r²SCAN gives CaZn2CoTe4 (P3m1) a formation enthalpy of -0.70 eV atom⁻¹.

r²SCAN gives Zn3Sc2N4 (P63/mmc) a formation enthalpy of -0.98 eV atom⁻¹.

r²SCAN predicts that Zr7B8N3 (R-3m) has a formation enthalpy of -1.35 eV atom⁻¹.

r²SCAN gives Pd6Te (R-3m) a formation enthalpy of -0.14 eV atom⁻¹.

r²SCAN predicts that BaNiTe3 (Cmcm) has a formation enthalpy of -0.80 eV atom⁻¹.

r²SCAN gives Hf2NbO6 (P63/mmc) a formation enthalpy of -3.22 eV atom⁻¹.

r²SCAN predicts that La2Sr3Sb4 (P212121) has a formation enthalpy of -1.37 eV atom⁻¹.

r²SCAN predicts that W2FeB2 (Immm) has a formation enthalpy of -0.36 eV atom⁻¹.

r2SCAN+rVV10 predicts that NaCl-type BiSc has a formation enthalpy of -0.86 eV atom⁻¹.

r2SCAN+rVV10 predicts that PbCa2Te3 (P4/nmm) has a formation enthalpy of -1.44 eV atom⁻¹.

r2SCAN+U+rVV10 predicts that SnHfCoO6 (Pna21) has a formation enthalpy of -2.16 eV atom⁻¹.

r2SCAN+rVV10 predicts that Al2Ge2TeSe (R3m) has a formation enthalpy of -0.44 eV atom⁻¹.

vdW-DF3-opt2 gives KSbSeS (P21/m) a formation enthalpy of -0.72 eV atom⁻¹.

r2SCAN+U predicts that BeCuO2 (P41212) has a formation enthalpy of -1.76 eV atom⁻¹.

r²SCAN gives MoSc2O5 (C2/m) a formation enthalpy of -3.16 eV atom⁻¹.

r²SCAN predicts that Sn8MgCs6 (Pa-3) has a formation enthalpy of -0.37 eV atom⁻¹.